Simulation summary

With r²SCAN+rVV10, we obtain for Cu₃TaTe₃S (R3m) an E_form of -0.39 eV per atom.

Calculations on monoclinic In₂Ge₂O₇ with a calculation of effective masses (r²SCAN on HSE06's structure, without spin-orbit coupling) yield an electron density-of-states effective mass of 0.27 m_e, a density of states effective mass of holes mdh of 5.31 m_e, an average hole effective mass of 3.26 m_e, a minimum energy separation to the next conduction band for states near the CBM of 4.47 eV, a smallest principal value of the conduction-band effective mass tensor of 0.26 m_e and a maximum directional electron effective mass of 0.29 m_e.

With r²SCAN, we obtain for sodium gallium vanadium oxide (Na₃GaVO₄) (P3m1) a density of 3.87 g/cm3, a ΔE vs. competing phases of 157 meV per atom, an E_coh of 4.38 eV per atom and an electronic DOS g(EF) of 0.17 per eV per atom.

Calculations on manganese iron sulfide (Mn₄FeS₅) (P4/nmm) (double counting: fixed, bands: r2scan, kelvin: 600) with r²SCAN+DMFT at 600 K with a fixed double counting, paramagnetic, with an assumed rate for phonons yield a dc resistivity ρ at T = 600 K (DMFT) of 798 uOhm cm and a S(600 K) from paramagnetic DMFT of 57 μV/K.

Calculations on Ca2Pt3O8 (R-3m) (temperature: 300) with Boltzmann equation in PET-MAD, on a structure that the potential relaxed and DFT didn't yield a ratio of coherences' conductivity κC to total lattice thermal conductivity at 300 K (Boltzmann equation, machine-learned force field) of 1.00 %, a four-phonon scattering fraction for heat-carrying phonons at 300 K (BTE, MLIP) of 3.0 %, a MFP below which phonons contribute 50% of κ_lat at 300 K (ML potential, BTE) of 100.2 nm, a phonon thermal conductivity along a at 300 K from the BTE with MLIP force constants of 25.94 W/(m·K), a lattice thermal conductivity along the b axis at 300 K from the Boltzmann transport equation with a machine-learning potential of 25.94 W/(m·K) and a c-axis phonon thermal conductivity κph at T = 300 K (Boltzmann transport equation, MLFF) of 13.48 W/(m·K).

With derived from AMSET without the carriers' screening of phonons (r²SCAN's bands fitted to HSE06's, with spin-orbit coupling), and from the phonons' Boltzmann equation (r²SCAN), we obtain for sulvanite-type Cu₃VTe₄ (temperature: 300) a figure of merit zT at 600 K and optimal electron doping, with κl scaled from its 300 K value of 0.69.

Calculations on Hf2V2O9 (Cmce) (temperature: 300) with r²SCAN+U yield a lattice thermal conductivity along the most conductive direction at 300 K (BTE, r2SCAN+U) of 3.75 W/(m·K), a κl,avg (300 K, isotopically pure, BTE, r²SCAN+U) of 3.33 W/(m·K), a r2SCAN+U BTE 4ph share of heat-carrying phonon scattering at T = 300 K of 16.1 %, a mean free path at which the normalized cumulative κph reaches 0.5 at 300 K in r²SCAN+U BTE calculations of 19.3 nm, a r2SCAN+U phonon thermal conductivity in the a direction at 300 K from Boltzmann transport theory of 3.75 W/(m·K) and a lattice contribution to the thermal conductivity along b at 300 K (Peierls–Boltzmann equation, r2SCAN with a Hubbard U correction) of 3.30 W/(m·K).

With HSE, we obtain for SrLa2Se2S2 (I212121) a computed band gap of 2.64 eV.

Calculations on the (112̄6) facet of ordered In₀.₅Al₀.₅F₃ (R3̄) with r²SCAN yield a surface energy σ of 0.92 J m⁻².

With HSE, we obtain for cadmium vanadium oxide (CdV₄O₁₁) (C2/m) a lattice thermal conductivity along the most conductive direction at 300 K from the Boltzmann transport equation with HSE06 of 2.88 W/(m·K).

With r²SCAN, we obtain for the Fe-Co compound FeCo₂ (P3̄m1) a mean atomic volume of 11.1 Å3/atom.

Calculations on HfTiTa2Al3 (P-6m2) with r²SCAN, at 300 K with vibrations yield a r2SCAN volume at 300 K including vibrational effects of 17.31 Å3/atom.